First-principles data

As_2O≡Ga• defect near the interface of Al2O3 on cation-ended In0.5Ga0.5As(001), 0.5 Å into the In0.5Ga0.5As from interface 1, the upper cation-terminated (001) face of In0.5Ga0.5As against Al2O3, total charge 0, reaction: Ga-H → H in one of that atom's back bonds
functional: HISS
remark: one path at one site in one model; the bonds that change differ from those named; not checked against measurements
energy barrier from the initial state to the transition state: 1.52 eV
activation energy for the reverse reaction, E_a,r: 0.14 eV
energy difference between final and initial states, E_f − E_i: 1.38 eV